Computed values

## SiH3 adsorbed on Ir(111), with a quarter layer of O in fcc hollows (2×2), coverage 0.98 per nm², intact
r2SCAN+rVV10 results
remark: at best metastable, as a reacted form is lower in r2SCAN+rVV10
minimum Si-Ir distance between adsorbate Si and surface Ir: 2.39 Å
largest change in Si-H bond length on adsorption: 0.007 Å